DFT results

aluminum phosphide (AlP) (Fm-3m, #225), on the lattice of AlAs
functional: r²SCAN
remark: without LO-TO splitting
maximum zone-center phonon frequency (no LO-TO splitting): 70 1/cm
experiment: unstrained AlP (F-43m): zone-centre TO phonon = 54.6 meV (300 K)

lithium magnesium cobalt oxide (LiMg2Co3O8) (R3m, #160)
functional: SevenNet-0 (machine-learned potential)
remark: without LO-TO splitting
maximum zone-center phonon frequency (no LO-TO splitting): 590 1/cm

ZrVSiN (R3m, #160)
functional: MACE-MPA-0 (machine-learned potential)
remark: without LO-TO splitting
maximum zone-center phonon frequency (no LO-TO splitting): 328 1/cm

fluorite-type NiSi2, +1.5% biaxial strain in the (001) plane
functional: GGA-PBE
remark: without LO-TO splitting
maximum zone-center phonon frequency (no LO-TO splitting): 333 1/cm

barium strontium zirconium oxide (BaSrZr2O6) (Fm-3m, #225)
functional: GGA-PBEsol
remark: without LO-TO splitting
maximum zone-center phonon frequency (no LO-TO splitting): 824 1/cm

Mn-Ni-Zn compound Mn3NiZn4 (Cmmm, #65)
functional: SevenNet-l3i5 (machine-learned potential)
remark: without LO-TO splitting
maximum zone-center phonon frequency (no LO-TO splitting): 283 1/cm

dhcp Al, +3% biaxial strain in the (0001) plane, other dimensions held
functional: PET-OMat-S (machine-learned potential)
remark: without LO-TO splitting
maximum zone-center phonon frequency (no LO-TO splitting): 290 1/cm

Rh-Cu compound RhCu3 (Cmmm, #65), -0.75% biaxial strain in the (001) plane
functional: GGA-PBE
remark: without LO-TO splitting
maximum zone-center phonon frequency (no LO-TO splitting): 262 1/cm

Cu3HgC (Pm-3m), -1.2% biaxial strain in the (001) plane
functional: GGA-PBE
remark: without LO-TO splitting
maximum zone-center phonon frequency (no LO-TO splitting): 590 1/cm

Ag2PdO2 (Immm), at 4 GPa
functional: WC
remark: without LO-TO splitting
maximum zone-center phonon frequency (no LO-TO splitting): 488 1/cm

Na3As-type Rb3As, +1% biaxial strain in the (0001) plane
functional: MACE-MPA-0 (machine-learned potential)
remark: without LO-TO splitting
maximum zone-center phonon frequency (no LO-TO splitting): 93 1/cm

Hg2ZnTe3 (Imm2), +1.5% biaxial strain in the (010) plane, other dimensions held
functional: PET-OMAD-S+D3(BJ) (machine-learned potential)
remark: without LO-TO splitting
maximum zone-center phonon frequency (no LO-TO splitting): 180 1/cm

calcium titanium niobium oxide (Ca2TiNbO6) (P4/mmm, #123)
functional: SevenNet-0 (machine-learned potential)
remark: without LO-TO splitting
maximum zone-center phonon frequency (no LO-TO splitting): 717 1/cm

Ga2AlNAs2 (P3m1, #156)
functional: PET-MAD-S 1.6 (machine-learned potential)
remark: without LO-TO splitting
maximum zone-center phonon frequency (no LO-TO splitting): 575 1/cm

Mo-Ag compound MoAg (Cmmm, #65)
functional: PET-OMat-S (machine-learned potential)
remark: doubtful: it relaxed to a cell whose proportions differ from the given one's by over 8%; without LO-TO splitting
maximum zone-center phonon frequency (no LO-TO splitting): 198 1/cm

magnesium iodide (MgI2) (R-3m, #166), +3% biaxial strain in the (0001) plane
functional: PBEsol+D3(BJ)
remark: without LO-TO splitting
maximum zone-center phonon frequency (no LO-TO splitting): 268 1/cm